Simulation summary

| Formula | Space group | Functional | Remark | E_f [eV/atom] | expt. |
|---|---|---|---|---|---|
| rhombohedral CoGe2PtSi2 | R-3m | DFT (r2SCAN) | - | -0.27 | - |
| Hf2RuCu | Fm-3m | SevenNet-l3i5 (machine-learned potential) | - | -0.41 | - |
| tetragonal La6O2Zr3 | I4/mmm | DFT (PBEsol) | - | -0.59 | - |
| monoclinic Au2BeBrI3 | Cm | DFT-LDA | doubtful: it includes the strain energy of another functional's geometry | -0.49 | - |
| tetragonal CrMgO4 | I41/amd | DFT (PBEsol) | - | -2.15 | CrMgO4 (phase not stated): formation enthalpy = -321.1 kcal/mol (298 K) |
| tetragonal CdH5Rb3 | I4/mcm | DFT (PBEsol) | - | -0.19 | - |
| hexagonal AlRuZr | P-62m | revTPSS | doubtful: it includes the strain energy of another functional's geometry | -0.60 | - |
| rhombohedral Bi2Pb2STe4 | R3m | DFT (r2SCAN) | doubtful: it includes the strain energy of another functional's geometry | -0.35 | - |
| tetragonal Br5ClRb2Zr | I4mm | hybrid DFT (HSE06) | - | -1.89 | - |
| Cs2PbClBr5 | I4mm | hybrid DFT (HSE06) | - | -1.30 | - |
| tetragonal Al2Se5 | I4/m | DFT (r2SCAN) | - | -0.67 | - |
| cubic As2Mg6NP | Fm-3m | SevenNet-l3i5 (machine-learned potential) | - | -0.58 | - |
| tetragonal BaGa2Ge2 | I4/mmm | DFT-LDA | - | -0.41 | - |
| Ca2HgO2Cl2 | C2/m | r2SCAN+D3(BJ) | doubtful: it includes the strain energy of another functional's geometry | -2.36 | - |
| hexagonal GeSi2Ta6 | P-62m | DFT (PBEsol) | - | -0.38 | - |
| cubic HfLiPbRh | F-43m | DFT-LDA | - | -0.55 | - |
| rhombohedral Al2As5In5P2 | R3m | DFT (PBEsol) | - | -0.25 | - |
| ZrNiGe | P63mc | r2SCAN+rVV10 | - | -0.85 | - |
| rhombohedral Ga2SeTe | R-3m | DFT (PBEsol) | - | -0.29 | - |
| Zr2Sn | Cmmm | SG4 | - | -0.56 | - |
| rhombohedral AsGa4InP4 | R3m | PET-OMat-S (machine-learned potential) | - | -0.34 | - |
| SrCa3Hg8 | Cm | DFT (PBEsol) | - | -0.55 | - |
| ScZnGaSi | Pmmm | MACE-MPA-0 (machine-learned potential) | - | -0.41 | - |
| monoclinic Cl4CuIn2 | C2/m | DFT (r2SCAN) | doubtful: it includes the strain energy of another functional's geometry | -0.89 | - |
| RbCa2BO3Br2 | R32 | DFT-LDA | - | -2.66 | - |
| trigonal AlN3ScY | P3m1 | LAK | - | -1.60 | - |
| orthorhombic C4HfWZr2 | Pmmm | optB88-vdW | doubtful: it includes the strain energy of another functional's geometry | -0.76 | - |
| AlInGaBSb4 | Pm | PET-MAD-S 1.6 (machine-learned potential) | - | 0.01 | - |
| monoclinic GeLa4O18SiTi4 | Cm | optB88-vdW | doubtful: it includes the strain energy of another functional's geometry | -3.43 | - |
| triclinic S4ScY | P-1 | DFT (r2SCAN) | - | -1.91 | - |
| triclinic Ag2Br4GaI4In | P1 | r2SCAN+D3(BJ)-ATM | doubtful: it includes the strain energy of another functional's geometry | -0.85 | - |
| hexagonal MgSrZn4 | P6/mmm | hybrid DFT (HSE06) | - | -0.20 | - |